{"formula": "hexagonal beryllium oxide", "sg": "P6_3mc, no. 186", "case": "γ-line for a rigid shift of 1/3[1-100] on the (0001) plane, glide set, 3% compressive strain normal to the slip plane, including the work done against the constant normal stress", "xc": "r²SCAN", "remark": "not checked against measurements", "unstable stacking-fault energy, relaxed only along the normal [mJ/m²]": 1917, "fractional slip displacement at the energy maximum, relaxed only along the plane normal": 0.5, "theoretical shear strength from the maximum slope of the γ-surface slip path, with relaxation only perpendicular to the slip plane [GPa]": 38.86, "generalised stacking fault energy at complete slip, with relaxation restricted to the normal direction [mJ/m²]": 98.6}
{"formula": "cubic boron nitride", "sg": "F-43m, no. 216", "case": "γ-line for a rigid shift of 1/2[1-10] on the (111) plane, shuffle-set slip, 10×10²⁰ valence-band holes per cubic centimeter", "xc": "LDA on r2SCAN geometries", "remark": "not checked against measurements", "γus (normal and lateral relaxation) [mJ/m²]": 6627}
{"formula": "orthorhombic nickel monosilicide", "sg": "Pnma, no. 62", "case": "[100](010) slip, glide-plane interlayer distance 1.67 Å, b the shortest and c the longest cell axis", "xc": "LDA on r2SCAN geometries", "remark": "not checked against measurements", "unstable stacking-fault energy, relaxed only along the normal [mJ/m²]": 1871}
{"formula": "cubic indium antimonide", "sg": "F-43m, no. 216", "case": "γ-line for a rigid shift of 1/2[1-10] on the (111) plane, shuffle plane, 2% in-plane biaxial compression", "xc": "HSE06 on r2SCAN geometries", "remark": "not checked against measurements; the cell has little or no gap", "γus (normal and lateral relaxation) [mJ/m²]": 689}
{"formula": "hexagonal osmium", "sg": "P6_3/mmc, no. 194", "case": "γ-line for a rigid shift of 1/3[-12-10] on the (10-10) plane, normal strain of −3% across the plane (negative = compressive), σ⊥ held at the resulting value and its work included", "xc": "PBEsol on r2SCAN geometries", "remark": "not checked against measurements", "unstable stacking-fault energy, relaxed only along the normal [mJ/m²]": 2156}
{"formula": "hexagonal hafnium", "sg": "P6_3/mmc, no. 194", "case": "γ-line for a rigid shift of 1/3[-1-123] on the (11-22) plane", "xc": "PBEsol on r2SCAN geometries", "remark": "not checked against measurements", "γus (normal and lateral relaxation) [mJ/m²]": 935}
{"formula": "cubic vanadium", "sg": "Im-3m, no. 229", "case": "γ-line for a rigid shift of 1/2[1-11] on the (110) plane, ε∥ = +2% (biaxial, in-plane, tension positive)", "xc": "PBEsol on r2SCAN geometries", "remark": "not checked against measurements", "unstable stacking-fault energy, relaxed only along the normal [mJ/m²]": 795}
{"formula": "cubic zinc selenide", "sg": "F-43m, no. 216", "case": "γ-line for a rigid shift of 1/2[1-10] on the (111) plane, shuffle-type slip plane", "xc": "LDA on r2SCAN geometries", "remark": "not checked against measurements", "unstable stacking-fault energy, relaxed only along the normal [mJ/m²]": 860}
{"formula": "hexagonal indium phosphide", "sg": "P6_3mc, no. 186", "case": "γ-line for a rigid shift of 1/3[-1-123] on the (11-22) plane, interplanar spacing 1.33 Å at the slip plane", "xc": "HSE06 on r2SCAN geometries", "remark": "not checked against measurements", "unstable stacking-fault energy, relaxed only along the normal [mJ/m²]": 1617}
{"formula": "hexagonal gallium nitride", "sg": "P6_3mc, no. 186", "case": "γ-line for a rigid shift of 1/3[1-100] on the (0001) plane, glide set, biaxially stretched by 2% parallel to the slip plane", "xc": "PBEsol on r2SCAN geometries", "remark": "not checked against measurements", "unstable stacking-fault energy, relaxed only along the normal [mJ/m²]": 1645, "generalised stacking fault energy at complete slip, with relaxation restricted to the normal direction [mJ/m²]": 51.2}
{"formula": "cubic zinc sulfide", "sg": "F-43m, no. 216", "case": "γ-line for a rigid shift of 1/6[11-2] on the (111) plane, glide-set plane, n-type with a carrier density of 2×10²⁰ cm^-3", "xc": "r²SCAN", "remark": "not checked against measurements", "unstable stacking-fault energy, relaxed only along the normal [mJ/m²]": 771, "fractional slip displacement at the energy maximum, relaxed only along the plane normal": 0.5, "theoretical shear strength from the maximum slope of the γ-surface slip path, with relaxation only perpendicular to the slip plane [GPa]": 11.72, "generalised stacking fault energy at complete slip, with relaxation restricted to the normal direction [mJ/m²]": 14.2}
{"formula": "tetragonal tin dioxide", "sg": "P4_2/mnm, no. 136", "case": "[100](001) slip, interplanar spacing 1.60 Å at the slip plane", "xc": "PBEsol on r2SCAN geometries", "remark": "not checked against measurements", "γus (normal and lateral relaxation) [mJ/m²]": 4007}
{"formula": "cubic aluminum phosphide", "sg": "F-43m, no. 216", "case": "γ-line for a rigid shift of 1/2[1-10] on the (110) plane", "xc": "PBEsol on r2SCAN geometries", "remark": "not checked against measurements", "γus (normal and lateral relaxation) [mJ/m²]": 1404}
{"formula": "orthorhombic titanium monosilicide", "sg": "Pnma, no. 62", "case": "[010](001) slip, slip between neighbouring atomic layers 1.28 Å apart, cell setting with b < c < a", "xc": "r²SCAN", "remark": "not checked against measurements; this method probably overstates the magnetism", "unstable stacking-fault energy, relaxed only along the normal [mJ/m²]": 3113, "fractional slip displacement at the energy maximum, relaxed only along the plane normal": 0.5, "theoretical shear strength from the maximum slope of the γ-surface slip path, with relaxation only perpendicular to the slip plane [GPa]": 26.94}
{"formula": "cubic gallium antimonide", "sg": "F-43m, no. 216", "case": "γ-line for a rigid shift of 1/2[1-10] on the (111) plane, shuffle-type slip, interplanar direction extended by 3%, energy counted with the work against the fixed normal stress", "xc": "HSE06 on r2SCAN geometries", "remark": "not checked against measurements; the cell has little or no gap", "unstable stacking-fault energy, relaxed only along the normal [mJ/m²]": 1058}
{"formula": "cubic silicon", "sg": "Fd-3m, no. 227", "case": "γ-line for a rigid shift of 1/2[1-10] on the (111) plane, shuffle set, free-electron concentration of 2×10²⁰ cm⁻³", "xc": "r²SCAN", "remark": "not checked against measurements", "γus (normal and lateral relaxation) [mJ/m²]": 1707, "fractional slip displacement at the energy maximum, with lateral as well as normal relaxation": 0.5}
{"formula": "cubic zinc telluride", "sg": "F-43m, no. 216", "case": "γ-line for a rigid shift of 1/2[1-10] on the (111) plane, shuffle-set slip, 2×10²⁰ valence-band holes per cubic centimeter", "xc": "HSE06 on r2SCAN geometries", "remark": "not checked against measurements", "γus (normal and lateral relaxation) [mJ/m²]": 664}
{"formula": "cubic Cu3Au", "sg": "Pm-3m, no. 221", "case": "γ-line for a rigid shift of 1/2[1-10] on the (111) plane, 2.09 Å between the planes across the cut, 3% out-of-plane compressive strain, constant-stress enthalpy including the work done against the normal load", "xc": "RPBE on r2SCAN geometries", "remark": "not checked against measurements", "unstable stacking-fault energy, relaxed only along the normal [mJ/m²]": 610, "generalised stacking fault energy at complete slip, with relaxation restricted to the normal direction [mJ/m²]": 138}
{"formula": "cubic aluminum", "sg": "Fm-3m, no. 225", "case": "γ-line for a rigid shift of 1/6[11-2] on the (111) plane, next to a pre-existing ISF, as in twin formation", "xc": "RPBE on r2SCAN geometries", "remark": "not checked against measurements", "unstable stacking fault energy γ_usf relative to the perfect crystal, relaxed only along the fault normal [mJ/m²]": 203, "generalised planar fault energy at full slip, measured from the fault-free crystal, with relaxation restricted to the normal direction [mJ/m²]": 112}
{"formula": "RuGa", "sg": "Pm-3m", "case": "slip by 1/2[11-1] on (112)", "xc": "r²SCAN", "remark": "not checked against measurements", "unstable stacking-fault energy, relaxed only along the normal [mJ/m²]": 928, "fractional slip displacement at the energy maximum, relaxed only along the plane normal": 0.98, "theoretical shear strength from the maximum slope of the γ-surface slip path, with relaxation only perpendicular to the slip plane [GPa]": 12.65, "generalised stacking fault energy at complete slip, with relaxation restricted to the normal direction [mJ/m²]": 926}
{"formula": "Cu", "sg": "Fm-3m", "case": "slip by 1/6[11-2] on (111), under 2% compressive biaxial strain in the plane", "xc": "PBEsol on r2SCAN geometries", "remark": "not checked against measurements", "unstable stacking-fault energy, relaxed only along the normal [mJ/m²]": 173, "generalised stacking fault energy at complete slip, with relaxation restricted to the normal direction [mJ/m²]": 40.4}
{"formula": "TaP", "sg": "I41md", "case": "slip by [1-10] on (112), between atomic planes 1.81 Å apart", "xc": "RPBE on r2SCAN geometries", "remark": "not checked against measurements", "unstable stacking-fault energy, relaxed only along the normal [mJ/m²]": 2824}
{"formula": "PdSi", "sg": "Pnma", "case": "slip by [010] on (001), between atomic planes 0.88 Å apart, axes b < a < c", "xc": "r²SCAN", "remark": "not checked against measurements", "unstable stacking-fault energy, relaxed only along the normal [mJ/m²]": 1389, "fractional slip displacement at the energy maximum, relaxed only along the plane normal": 0.5, "theoretical shear strength from the maximum slope of the γ-surface slip path, with relaxation only perpendicular to the slip plane [GPa]": 14.17}
{"formula": "cubic gallium phosphide", "sg": "F-43m, no. 216", "case": "γ-line for a rigid shift of 1/6[11-2] on the (111) plane, glide-set plane, n-type with a carrier density of 2×10²⁰ cm^-3", "xc": "LDA on r2SCAN geometries", "remark": "not checked against measurements", "unstable stacking-fault energy, relaxed only along the normal [mJ/m²]": 1471, "generalised stacking fault energy at complete slip, with relaxation restricted to the normal direction [mJ/m²]": 38.9}
{"formula": "hexagonal beryllium", "sg": "P6_3/mmc, no. 194", "case": "γ-line for a rigid shift of 1/3[2-1-10] on the (0001) plane", "xc": "RPBE on r2SCAN geometries", "remark": "not checked against measurements", "γus (normal and lateral relaxation) [mJ/m²]": 804}
{"formula": "orthorhombic titanium digermanide", "sg": "Fddd, no. 70", "case": "[010](101) slip, glide-plane interlayer distance 1.03 Å, b the shortest and c the longest cell axis", "xc": "PBEsol on r2SCAN geometries", "remark": "not checked against measurements", "unstable stacking-fault energy, relaxed only along the normal [mJ/m²]": 2282}
{"formula": "cubic cadmium telluride", "sg": "F-43m, no. 216", "case": "γ-line for a rigid shift of 1/2[1-10] on the (111) plane, shuffle-type slip plane", "xc": "PBEsol on r2SCAN geometries", "remark": "not checked against measurements", "unstable stacking-fault energy, relaxed only along the normal [mJ/m²]": 458}
{"formula": "SiC", "sg": "F-43m", "case": "slip by 1/2[1-10] on (111), in the shuffle set, with 2×10²⁰ free holes per cm³", "xc": "PBEsol on r2SCAN geometries", "remark": "not checked against measurements", "unstable stacking-fault energy, relaxed only along the normal [mJ/m²]": 3699}
{"formula": "hexagonal AuSn", "sg": "P6_3/mmc, no. 194", "case": "γ-line for a rigid shift of 1/3[11-20] on the (0001) plane, interplanar spacing 1.40 Å at the slip plane", "xc": "PBEsol on r2SCAN geometries", "remark": "not checked against measurements", "unstable stacking-fault energy, relaxed only along the normal [mJ/m²]": 725}
{"formula": "hexagonal indium arsenide", "sg": "P6_3mc, no. 186", "case": "γ-line for a rigid shift of 1/3[-12-10] on the (10-10) plane, slip between the closely spaced atomic planes, d = 1.24 Å", "xc": "HSE06 on r2SCAN geometries", "remark": "not checked against measurements; the cell has little or no gap", "γus (normal and lateral relaxation) [mJ/m²]": 1374}
{"formula": "hexagonal cadmium selenide", "sg": "P6_3mc, no. 186", "case": "[0001](10-10) slip, interplanar spacing 2.51 Å at the slip plane", "xc": "r²SCAN", "remark": "not checked against measurements; a relaxation didn't converge; the crystal came apart on this path, so it's no barrier to slip", "unstable stacking-fault energy, relaxed only along the normal [mJ/m²]": 1010, "fractional slip displacement at the energy maximum, relaxed only along the plane normal": 0.5, "theoretical shear strength from the maximum slope of the γ-surface slip path, with relaxation only perpendicular to the slip plane [GPa]": 6.84}
{"formula": "Au", "sg": "Fm-3m", "case": "slip by 1/2[110] on (001)", "xc": "r²SCAN", "remark": "not checked against measurements", "unstable stacking-fault energy, relaxed only along the normal [mJ/m²]": 249, "fractional slip displacement at the energy maximum, relaxed only along the plane normal": 0.5, "theoretical shear strength from the maximum slope of the γ-surface slip path, with relaxation only perpendicular to the slip plane [GPa]": 3.34}